Within DFT-PBEsol, Cl substituting for O (next to 6 Ba) in Ba3NiO4 [R-3c] (1 in 16) is found to have a cell spin magnetic moment of 7 Bohr magnetons and a maximum spin magnetic moment on a single atom of 1.168 Bohr magnetons.
Within DFT-r2SCAN, Pd substituting for Ta in Zn3Ta2O8 [C2/c] (1 in 4) is found to have a cell spin magnetic moment of 1 Bohr magnetons and a maximum spin magnetic moment on a single atom of 0.409 Bohr magnetons.
Within WC, nitrogen at the oxygen position (N(O)) in monoclinic Cs2F4O2W [C2/m] (1 in every 8 substituted) is found to have a cell spin magnetic moment of 1 Bohr magnetons and a maximum spin magnetic moment on a single atom of 0.821 Bohr magnetons.
Within DFT (LDA), a neutral As vacancy (site 2 of 6) in GaAlAs2 [P3m1] (36-atom cell) (remark: doubtful) is found to have a cell spin magnetic moment of 0.231 Bohr magnetons and a maximum spin magnetic moment on a single atom of 0.047 Bohr magnetons.
Zinc at the gallium position (Zn(Ga)) in cubic Ga2In6O8Pt [Fm-3m] (1 in every 4 substituted) was studied in DFT-r2SCAN, where its cell spin magnetic moment equals 1 Bohr magnetons and its maximum spin magnetic moment on a single atom equals 0.039 Bohr magnetons.
Zinc at the tungsten position (Zn(W)) in rhombohedral Ba3O9W2 [R-3c] (1 in every 4 substituted) was studied in PBEsol+SOC, where its cell spin magnetic moment equals 3.996 Bohr magnetons, its maximum spin magnetic moment on a single atom equals 0.589 Bohr magnetons and its largest orbital moment magnitude on any atom equals 0.011 Bohr magnetons.
Within r²SCAN+rVV10, cobalt at the lithium position (Co(Li)) (site 1 of 2) in hexagonal LiO (1 in every 36 substituted) is found to have a cell spin magnetic moment of 2 Bohr magnetons and a maximum spin magnetic moment on a single atom of 1.914 Bohr magnetons.
Within r²SCAN+rVV10, silicon at the lithium position (Si(Li)) in ferroelectric LiNbO3 (1 in every 8 substituted) is found to have a cell spin magnetic moment of 3 Bohr magnetons and a maximum spin magnetic moment on a single atom of 0.268 Bohr magnetons.